First-principles data

formula	symmetry	case	method	remark	Zr-91 spin-dipolar hyperfine constant A_dip (A∥ = A_iso + 2A_dip) [MHz]
HfZrO4	Pc	(Al_{Hf}–Y_{Hf}) defect complex, polar orthorhombic phase, Hf and Zr in alternate (001) planes, charge -1, spin 1/2, about C1 symmetry, nucleus: Zr with 7 O at 2.02 to 2.33 Å, 2.33 Å from the atom with the most spin	DD-PBE0 on HSE06 geometries	this charge is never the stable one; the isotropic part lacks core polarization	-0.30
m-ZrO2	-	Ir_{Zr}, charge +1, spin 1, about C1 symmetry, nucleus: Zr with 7 O at 2.02 to 2.37 Å, 3.43 Å from the atom with the most spin	r2SCAN on HSE06 geometries	hardly checked against measurements for such a metal; the ground state is unsure; the isotropic part lacks core polarization; in a test radical the isotropic part was over 25% off the all-electron value	-0.78